Computed values

When rutile-type WO2 ((001) plane strained biaxially by -3%) is calculated with LDA, the relative change in the (001) interplanar spacing is 2.574 %.
When tetragonal Al2NP (P-4m2) is calculated with GGA-PBEsol, the V/N is 15 Å^3/atom.
When Sc2BiAlO6 (Cm) is calculated with GGA-PBE, the reciprocal of the direction-averaged inverse hole effective mass is 1.235 m0.
We ran GGA-PBE on orthorhombic Sr2ZrTiO6 (Amm2) and found that its E_f is -3.2 eV atom⁻¹.
When tetragonal SrAl2ZrO6 (I-42m) (external pressure of 2.5 GPa) is calculated with GGA-PBEsol, the relative volume change is -1.238 %.
We ran AM05 on tetragonal Hf2TiSiO8 (I-4m2) (uniaxial strain ∥ [110]: +1.2%) and found that its energy relative to the unstrained structure is 0.679 meV/atom and its uniaxial stress (+ tensile, − compressive) is 1.828 GPa.
We ran GGA-PBE on orthorhombic SnBi2Se2S (Imm2) and found that its longest Sn–X distance (X = first-shell neighbor) is 3.114 Å.
We ran GGA-PBE on rhombohedral Ni6MnO8 (R-3m) (remark: doubtful) and found that its magnetization M is 0.2 Bohr magnetons per atom.